Computed values

PBEsol predicts that pseudomorphic V/c-TaN(100) with a clean substrate surface (remark: the same calculation in r2SCAN+rVV10 missed its lab check on wetting; the program warned about an electronic state; depends on the slab's thickness, as the crystal is unstable; a soft, vacancy-free slab, unlike the real crystal; the slab's layers can slide, which moves energies by 0.2 eV) has a binding energy per atom of the first monolayer relative to free atoms (positive = bound) of 5.32 eV. PBEsol gives a pseudomorphic Pb overlayer on Mo(100) (remark: the same calculation in r2SCAN+rVV10 missed its lab check on wetting; the program warned about an electronic state) a binding energy per atom of the first monolayer relative to free atoms (positive = bound) of 4.52 eV. rev-vdW-DF2 predicts that a pseudomorphic Pb overlayer on W(100) (remark: the same calculation in r2SCAN+rVV10 missed its lab check on wetting; the program warned about an electronic state) has a binding energy per atom of the first monolayer relative to free atoms (positive = bound) of 4.39 eV. r²SCAN+rVV10 predicts that a pseudomorphic Pd overlayer on Rh(100) (remark: this method missed its lab check on wetting) has a binding energy per atom of the first monolayer relative to free atoms (positive = bound) of 4.78 eV and an energy per atom for the first ML to go subsurface, under the outermost substrate layer of 0.58 eV. PBEsol predicts that a pseudomorphic V overlayer on Co(0001) (remark: the same calculation in r2SCAN+rVV10 missed its lab check on wetting; the program warned about an electronic state) has a binding energy per atom of the first monolayer relative to free atoms (positive = bound) of 5.63 eV. rev-vdW-DF2 gives a pseudomorphic Pt overlayer on Nb(110) (remark: the same calculation in r2SCAN+rVV10 missed its lab check on wetting; the program warned about an electronic state) a binding energy per atom of the first monolayer relative to free atoms (positive = bound) of 6.98 eV. r²SCAN+rVV10 gives a pseudomorphic Pd overlayer on Ta(110) (remark: this method missed its lab check on wetting) a binding energy per atom of the first monolayer relative to free atoms (positive = bound) of 5.58 eV and an energy per atom for the first ML to go subsurface, under the outermost substrate layer of 0.99 eV. RPBE gives pseudomorphic Pd on Al(111) (remark: the same calculation in r2SCAN+rVV10 missed its lab check on wetting) a binding energy per atom of the first monolayer relative to free atoms (positive = bound) of 3.95 eV and an energy per atom for the first ML to go subsurface, under the outermost substrate layer of -0.43 eV.